DFT results

We ran RPBE//r2SCAN+rVV10 on the reaction O-SiHMe2* + NH3 → O-SiMe2(NH2)* + H2 (co-reactant's ligand exchange; following O-H* + SiH2Me2 → O-SiHMe2* + H2; the grafted Si is bonded to one O of the surface) on α-cristobalite SiO2(101) surface with 4.9 single silanol groups/nm² (1.63 nm² surface cell) (remark: r2SCAN+rVV10 missed its lab check on barriers) and found that its intrinsic activation energy (adsorbed state to transition state) is 1.56 eV, its energy of the transition state with respect to the infinitely separated reactants is 1.22 eV and its E(TS) − E(adsorbed products) is 1.82 eV.